First-principles data

Calculations on trigonal Y<sub>2</sub>HfN<sub>3</sub> (space group P-3m1, #164) with PET-OMat-S (machine-learned potential) (remark: without LO-TO splitting) yield an ω<sub>max</sub>(Γ) of 513 1/cm.
With HSE06 hybrid DFT, we obtain for CrMoNi8 (space group P4/m) (remark: without LO-TO splitting) an ω<sub>max</sub>(Γ) of 281 1/cm.